formula & symmetry & method & calculated band gap E$_{g}$ [eV] \\
\hline
monoclinic InGa$_{5}$As$_{6}$ & #8 & rSCAN & 0.59 \\